DFT results

clean Cu(100) surface, surface Cu atom (bonded to 8 Cu, and to O of the adsorbate; 0.1 Å above the adsorbate-free surface's top heavy atom; one of 2 alike) beside intact adsorbed hexafluoroacetylacetone (enol), θ = 0.99 nm⁻² by r²SCAN on r²SCAN+rVV10 geometries → ground-state Bader charge of Cu 0.19 e, atoms-in-molecules (AIM) charge on Cu with the core vacancy present and its charge counted 0.68 e, range of initial-state Cu 2p3/2 core-level shifts among like atoms (max − min) 0.09 eV